* rhombohedral PtCoO<sub>2</sub> (platinum cobaltate) (R-3m, #166), delafossite structure, in shear on (0001) along [01-10], other stresses relaxed: r2SCAN meta-GGA τ<sub>true</sub> at shear strain γ = 21% 19.5 GPa, τ<sub>true</sub> at shear strain γ = 24.5% 23.1 GPa, τ<sub>true</sub> at shear strain γ = 28% 26.7 GPa, τ<sub>true</sub> at shear strain γ = 31.5% 30.1 GPa, τ<sub>true</sub> at shear strain γ = 35% 32.7 GPa, τ<sub>true</sub> at shear strain γ = 36.8% 33.4 GPa
* monoclinic HfO2 (P21/c), Sn on Hf's site next to Sn on Hf's site, in its lowest form at each charge: DD-r²SCAN (remark: not checked against measurements) lowest principal value of the force dipole tensor at defect charge q = -2, Fermi level at the top of the valence band (positive when it dilates the crystal) 14.5 eV, elastic dipole tensor, middle principal component, q = -2, E<sub>F</sub> at VBM, positive if the defect expands the lattice 19.8 eV, largest principal value of the elastic dipole tensor in charge state -2 with the Fermi level at the VBM (positive for lattice expansion) 33.2 eV
* a-InGaZnO<sub>4</sub> (cooling rate 270 K/ps), Ga atom (bonded to 4 O; 3.77 Å from the defect) at interstitial H (charge +1; as a hydroxyl; nearest metals Zn at 2.6 Å, In at 2.6 Å, In at 2.7 Å, Zn at 2.9 Å and Ga at 3.2 Å): r2SCAN meta-GGA (remark: not checked against measurements; a learned potential made the glass; includes a lasting rearrangement of the glass; without the cell's charged background, about 0.2 eV higher per unit of positive charge; with the core hole its sign may differ) Ga 1s binding energy shift in the initial-state approximation, relative to the Ga mean in the pristine film -0.40 eV, change in the atom's initial-state Ga 1s binding energy on introducing the defect -0.21 eV
* gas-phase oxidative addition Ir(EtCp)(CO) + CH4 → IrH(EtCp)(CH3)(CO): PW6B95-D3(BJ) on a saddle from the learned potential OrbMol-v2 (remark: not checked against measurements; DFT didn't confirm this saddle; strong spin-orbit coupling is left out) electronic energy of the transition state for step 2 of 2 on the singlet pathway relative to the separated reactants -60.1 kJ mol⁻¹
* InGaZnO4 (R3m) with F on 1% of the O sites (4.9×10²⁰ cm⁻³), crystal with Ga and Zn in separate layers, periodic array of neutral dopants, site beside 1 Ga and 3 Zn, at the undoped r2SCAN lattice, a competing form, moved to the site beside 1 Ga and 3 In, site symmetry 3m: r2SCAN meta-GGA (remark: not checked against measurements) relative energy ΔE with respect to the lowest-energy configuration of site symmetry 3m 0.13 eV, mean NN distance d<sub>NN</sub> of F 2.277 angstrom, minimum nearest-neighbour distance of F 2.205 angstrom, longest bond distance from F to its first coordination shell 2.301 angstrom, displacement Δr of F relative to the host lattice site 0.02 angstrom
* amorphous In-Ga mixed oxide with a molar In-to-Ga ratio of 1:1, O atom (bonded to 3 In; 3.03 Å from the defect) at an O vacancy with one H 2.6 Å away (charge -1; as H on metal; the missing O was bonded to 2 In and 1 Ga; the metals nearest to the vacant site are Ga at 1.6 Å, In at 1.9 Å, In at 2.0 Å, Ga at 3.6 Å and In at 3.7 Å): r2SCAN meta-GGA (remark: such values missed their lab check; a learned potential made the glass; metals trap two of the electrons, and in HSE06 such forms are almost never as stable as charge +1) C_Q(¹⁷O) 4.22 MHz, electric-field-gradient (EFG) asymmetry η 0.15
* α-cristobalite SiO<sub>2</sub>(101) with 4.9 single Si-OH groups per nm², reaction O-Mn(C5H5)* + HCOOH → O-Mn(O2CH)* + CpH (co-reactant's ligand exchange; following O-H* + MnCp2 → O-Mn(C5H5)* + CpH; the grafted Mn is bonded to one O and one OH of the surface), surface supercell of 1.63 nm²: rev-vdW-DF2//r²SCAN+rVV10 (remark: not checked against measurements; the reference surface isn't in its lowest form; the reference surface relaxed to a lower form; the surface rearranged as it relaxed) E<sub>ads</sub> before reaction (negative = bound) -0.90 eV, reaction energy with both reactants and products at infinite separation -0.45 eV, best-site reaction energy including product desorption, from separated reactants to separated products (best of the sites found) -0.56 eV, reaction energy excluding product desorption (separated reactants to adsorbed products) -1.06 eV, desorption energy of the gaseous product 0.61 eV
* hexagonal boron nitride, magnesium-for-boron substitution, at the measured lattice, charge +1, spin 1, about C3v symmetry, nucleus: B with 3 N at 1.43 to 1.45 Å, 1.43 Å from the atom with the most spin, mean of 6 alike: r²SCAN on HSE06 geometries C<sub>Q</sub>(¹¹B) 3.73 MHz, N↑ − N↓ in the atom's Voronoi cell 0.003 electrons
* β-Si3N4(0001) with 6.0 OH and 6.0 NH per nm², etch step (*N)SiF3 + HF(g) + H2O(g) → *NH + H2O(g) + SiF4(g) (HF breaking the last Si-N back bond, with H2O as the proton's relay; once the site has reacted with 2 HF), 1.50 nm² cell: HSE06-D3(BJ)//r²SCAN+rVV10 with a ωB97M-V cluster correction (remark: r2SCAN+rVV10 missed its lab check on barriers; the reference surface relaxed to a lower form; the surface is metastable, as it has a lower form) transition state energy E<sub>TS</sub> referenced to the free reactants 0.47 eV, backward barrier from the surface-bound products 2.02 eV
* wurtzite-structure GaN containing 16.7 at.% calcium and 16.7 at.% zirconium relative to total cations, film orientation (0001), 0% biaxial strain, Ga<sub>32</sub>Ca<sub>8</sub>Zr<sub>8</sub>N<sub>48</sub> simulation cell, one quasi-random structure: r²SCAN+rVV10 density ρ 5.302 g/cc, effective polar-mode frequency perpendicular to the c-axis 490 cm-1, effective polar phonon frequency along c 420 cm-1
* gaseous InMeF2, name: difluoro(methyl)indium: binary-encounter-Bethe (BEB) theory on Hartree-Fock orbitals with an ωB97M-V threshold (remark: this method missed its lab check) maximum total EI cross section 8.08 Å²
* H interstitial defect in the vicinity of the nitrided SiO<sub>2</sub>/4H-SiC{0001} polar-face interface, 4.7 Å into the 4H-SiC from interface 2, the C face, (000-1), of 4H-SiC against nitrided SiO2, bonded to 1 C at charge +1, bonded to 4 Si at charge -1: HSE06 hybrid DFT (remark: one site in one model; its depth differs with its charge; this method missed its lab check) effective correlation energy U_eff at charge state 0 -1.05 eV
* oxygen vacancy with an added hydrogen atom near the interface of monoclinic HfO<sub>2</sub>(001) deposited on amorphous SiO<sub>2</sub>, 1.5 Å from interface 1, on the monoclinic HfO<sub>2</sub> side: TASK (remark: one site in one model; shallow levels aren't counted; the passivant doesn't stay bonded at the defect; the defect moves or rebonds away from this site; includes a wider rearrangement of the stack; its depth differs with its charge) favoured charge state with the Fermi level at the valence band edge of monoclinic HfO<sub>2</sub> 3 e, stable charge state for a Fermi level at the conduction band bottom of monoclinic HfO<sub>2</sub> -1 e
* reaction Rh(cyclo[CH2CH2CHCHCH2CHCHCH])(EtCp)* → Rh(EtCp)* + cyclo[CH2CH2CHCHCH2CHCHCH]* on Rh(100): optB88-vdW//rev-vdW-DF2 (remark: the same calculation in rev-vdW-DF2 missed its lab check; a bond is so stretched that an adsorbate may be little more than its pieces; close to its periodic image, so may depend on the cell's size; the barrier may be far too high, as the path may not begin at the reactant's lowest pose; the path may not begin at the reactant's pose; DFT didn't follow the whole path; the saddle is mainly another motion than the bond's breaking) activation energy (E<sub>a</sub>) relative to the adsorbed reactant state 0.56 eV
* gas-phase protolysis TiCpCl3 + N2H4 → Ti(NH2NH)CpCl2 + HCl: ωB97X-D3(BJ) length of the reacting Ti–Cl bond in the first reactant 2.21 angstrom, BO_Mayer(Ti–Cl) of the reacting bond in reactant 1 1.14, Hirshfeld charge of Ti in the first reactant 0.35 e, length of the reacting H–N bond in the second reactant 1.02 angstrom, H–N Mayer bond order in the second reactant (reacting bond) 0.99
* reaction Hf(N(CH3)2)* → Hf(CH3NCH2)* + H* on Si-terminated HfSi(210) (axes b < c < a): harmonic transition-state theory on rev-vdW-DF2 (remark: this method missed its lab check on barriers; the barrier may be too low, as DFT didn't follow the whole path) log10(k<sub>1</sub>/s⁻¹), forward step, T = 200 °C 6.1, log10(k<sub>1</sub>/s⁻¹), forward step, T = 300 °C 7.5, log10(k<sub>1</sub>/s⁻¹), forward step, T = 400 °C 8.5, log10 k<sub>b</sub> (s⁻¹ per site, unit coverages) at 300 °C 7.7
* monoclinic ZrO2 (P21/c), Sr on Zr's site, net spin 0 μB at charge 0 and 1 μB at charge -1, in a metastable form at charge 0: HSE06 hybrid DFT (remark: one charge is never the lowest (negative U); such values missed their lab check) effective phonon energy ħΩ in charge state 0, along the 0/-1 configuration coordinate 56 meV, relaxation energy in charge state -1, from the equilibrium geometry of charge state 0 4.04 eV, Huang–Rhys factor S for relaxation in charge state -1 from the geometry of charge state 0 100, effective phonon energy ħΩ in charge state -1, along the 0/-1 configuration coordinate 37 meV
* step H<sub>2</sub>O* + I* → HI* + OH* on Mo(321) with a preadsorbed I coverage of 6.3 nm⁻², A = 1.11 nm²: optB88-vdW//rev-vdW-DF2 (remark: the same calculation in rev-vdW-DF2 missed its lab check on clean surfaces' barriers) activation barrier with respect to the separately adsorbed reactants 1.49 eV, ΔΔE_TS (covered − clean, each vs. gas phase) 1.72 eV
* gaseous NbF4(OtBu), name: (tert-butoxo)tetrafluoroniobium: G0W0@ωB97X-D3(BJ)//ωB97X-D3(BJ) (remark: not checked against measurements) binding energy of occupied level 7, counted from the highest, with levels of like energy grouped 14.5 eV, binding energy of occupied level 8, counted from the highest, with levels of like energy grouped 14.6 eV, binding energy of occupied level 9, counted from the highest, with levels of like energy grouped 14.9 eV, binding energy of occupied level 10, counted from the highest, with levels of like energy grouped 15.0 eV, binding energy of occupied level 11, counted from the highest, with levels of like energy grouped 15.0 eV, binding energy of occupied level 12, counted from the highest, with levels of like energy grouped 15.3 eV
* S diffusion along the [1-210] symmetric tilt boundary with a (20-21) boundary plane in hcp Ru: GGA-PBEsol (remark: the same calculation in r2SCAN missed its lab check) excess energy of S on a substitutional site over the most favorable S configuration there 0.00 eV, ΔE(S_Ru–V_Ru) vs. the lowest-energy S configuration there 0.86 eV, energy difference between the S interstitial or interstitialcy and the most stable state of S there 0.98 eV
* amorphous In-Ga-Zn oxide (In:Ga:Zn = 1:4:1), O atom (bonded to 3 Ga; 3.94 Å from the defect) at interstitial H (charge +1; as a hydroxyl; nearest metals Ga at 2.5 Å, Ga at 2.6 Å, Ga at 2.6 Å, Ga at 3.1 Å and Ga at 3.2 Å): LAK on r²SCAN geometries (remark: such values missed their lab check; a learned potential made the glass) C_Q(¹⁷O) 4.55 MHz
* ferroelectric o-phase (Pca21) Hf<sub>0.5</sub>Zr<sub>0.5</sub>O<sub>2</sub> (001) layer between two grounded Ti-terminated TiN (111) contacts, 8-cation-plane film, ordered alloy, TiN (rock salt) strained in-plane to the film, abrupt interfaces, single domain, P referenced to cubic fluorite, Ta replacing the metal in the electrode's interfacial plane at the top interface, P pointing toward the top interface: r²SCAN+rVV10 (remark: not checked against measurements) out-of-plane electric field E<sub>film</sub> (negative if opposed to the polarization P) 2.1 MV/cm
* As dangling bond (backed by two Ga and one Al) with added SH near the interface of Al2O3 on As-terminated GaAs(001), 1.0 Å inside GaAs from interface 2, where its bottom As-terminated (001) surface meets Al<sub>2</sub>O<sub>3</sub>: HSE06 hybrid DFT (remark: one site in one model; shallow levels aren't counted; a lower structure may be missing; the passivant also bonds to other atoms) equilibrium defect charge state across the full band gap of GaAs 0.00 e
* O vacancy near the o-Hf<sub>0.5</sub>Zr<sub>0.5</sub>O<sub>2</sub>(100)/a-SiO<sub>2</sub> interface, within non-crystalline SiO<sub>2</sub>, 0.6 Å from interface no. 1: HISS (remark: one site in one model; shallow levels aren't counted; includes a wider rearrangement of the stack) lowest-formation-energy charge state at the VBM of orthorhombic Hf<sub>0.5</sub>Zr<sub>0.5</sub>O<sub>2</sub> 2 e, favored charge state at E<sub>F</sub> = E<sub>C</sub> of orthorhombic Hf<sub>0.5</sub>Zr<sub>0.5</sub>O<sub>2</sub> 0.00 e
* tetragonal Zn<sub>2</sub>SnO<sub>4</sub> (dizinc stannate) (P4<sub>1</sub>22, #91), interstitial arsenic atom: HSE06 hybrid DFT (remark: the guest may have taken a host atom's site) r<sub>min</sub>(As–O), charge state q = +5 1.83 angstrom
* amorphous In-Ga-Zn oxide (In:Ga:Zn = 2:3:1), O atom (bonded to 1 In and 2 Ga; 3.79 Å from the defect) at interstitial H (charge -1; as H on metal; nearest metals Ga at 1.5 Å, Ga at 2.5 Å, Ga at 2.7 Å, In at 2.9 Å and In at 3.2 Å): r2SCAN meta-GGA (remark: such values missed their lab check; a learned potential made the glass; usually not the lowest form at this charge) C_Q(¹⁷O) 6.31 MHz, electric-field-gradient (EFG) asymmetry η 0.45
* 5-atom Cu cluster on the clean buckled-dimer Ge(100)-p(2×2) surface, lowest-energy geometry found, no chemical reaction with the support: GGA-PBEsol (remark: the same calculation in r2SCAN+rVV10 missed its lab check; an atom lies within the surface; may include a change of the surface itself; includes the cost of raising sunken adatoms to the surface; rests on an intact structure that is metastable against reacting with the surface) energy per atom to break the cluster up completely into isolated adatoms on the surface -0.22 eV
* tetragonal ordered Ga<sub>0.5</sub>Al<sub>0.5</sub>Sb (P-4m2, #115), carbon-for-gallium substitution, ordered phase of the alloy: HSE06 hybrid DFT (remark: this method missed its lab check on levels) zero-phonon line for hole capture in charge state 0 0.64 eV, structural relaxation energy after a defect of charge 0 captures a hole 0.11 eV, average phonon energy for hole capture in charge state 0 27 meV, lower bound on the Huang–Rhys factor S for hole capture in charge state 0 4.1, classical activation barrier to radiationless hole capture at a centre of charge 0 0.64 eV, emission maximum assuming radiative hole capture by a center of charge 0 0.53 eV
* amorphous TiSi2O6, reaction Ti-O + NH3 → Ti-NH2 + H-O of one molecule with one Ti-O bond, at one 1.93 Å bond picked as typical, with the attacked Ti bonded to 5 O, and the leaving O to 3 Ti at angles of 92° and 128° to the bond: transition-state theory on r²SCAN+rVV10 (remark: not checked against measurements; a learned potential made the glass; other bonds change too; the search is unsure in glasses with a metal; includes the molecule's move from another atom, where it may react more easily; no tunnelling or back reaction) log10 of the first-order rate constant in s⁻¹ at 400 °C for a molecule adjacent to the bond -3.2, log10 of the first-order rate constant in s⁻¹ at 900 °C for a molecule adjacent to the bond 3.6
* the reaction Sc(N(CH3)2)3* → Sc(CH3NCH2)(N(CH3)2)2* + H* on Al/Sc-terminated Al3Sc(111) precovered with 10.3 Sc per nm², 2.03 nm² cell: RPBE//rev-vdW-DF2 (remark: the program warned about an electronic state) activation energy (E<sub>a</sub>) relative to the adsorbed reactant state 0.74 eV, E<sub>a</sub>,app (from the gas-phase reactant) -2.37 eV, ΔΔE_TS (covered − clean, each vs. gas phase) -2.53 eV
* cubic ordered Ga<sub>0.875</sub>Al<sub>0.125</sub>As (F-43m, #216), oxygen-for-arsenic substitution, ordered-alloy host, Wyckoff position 16e, coordinated by 1 Al and 3 Ga (mean bond length 2.45 Å): HSE06 hybrid DFT r<sub>min</sub>(O–Al), charge state q = +1 1.84 angstrom, off-center displacement of O (charge state +1) 0.52 angstrom, r<sub>min</sub>(O–Al), charge state q = -1 1.78 angstrom, off-center displacement of O (charge state -1) 0.85 angstrom
* Au (Fm-3m), Os on Au's site: RPBE on r²SCAN geometries local magnetic moment on Os 0 Bohr magnetons